DFT results

crystal	space group	case	theory	result
HfFe4Al8	I4/mmm	(100) surface, ending in Al over Al and 4 Fe	r2SCAN	electron work function 4.39 eV
Sb$_8$Se$_3$S$_9$	P$\bar{1}$	S on the Sb site (S$_{Sb}$), most favourable growth environment for this defect, position 2i, (x, y, z) = (0.36, 0.17, 0.47)	r2SCAN+rVV10 with HSE06 band edges	formation energy (charge +1, Fermi level at VBM) 0.45 eV; formation energy (charge -1, Fermi level at VBM) 1.56 eV